First-principles data

## Ti2Co3Al3 in P4mm, neutral Co vacancy (next to 2 Al, 6 Co and 4 Ti), 32-atom cell
DFT-r2SCAN results
density of states within about 0.4 eV of the Fermi level: 0.610 states/eV per atom